| crystal | space group | case | functional | remark | result | measured |
|---|---|---|---|---|---|---|
| cubic O3SrTi | - | Co-on-Ti substitution, 1 in 8 | LDA | doubtful: the cell's symmetry or starting geometry may have kept it from a lower structure | theoretical widest gap in the density of states around E_F 0.800 eV; theoretical E_gap (HOMO-LUMO) 0.000 eV | undoped O3SrTi (perovskite, Pm-3m): band gap 3.25 eV (indirect) |
| Ag3C6K2N6Na | No. 162 | neutral antisite Na on the Ag sublattice, 36-atom cell, from the pure elements | r²SCAN | - | formation energy E_f -1.22 eV | - |
| Br2PtSe2 | - | neutral antisite Se on the Br sublattice in a sheet, 20-atom cell | r²SCAN | doubtful | ionization potential 6.12 eV | - |
| ordered Ba0.5Sr0.5Te | No. 160 | neutral missing Sr atom, 28-atom cell | r²SCAN | doubtful: the moment doesn't fit the electron count, so bands are partly filled on this k-mesh | net magnetic moment of the simulation cell (spin only) 1.623 Bohr magnetons; maximum atom-resolved spin moment 0.234 Bohr magnetons | - |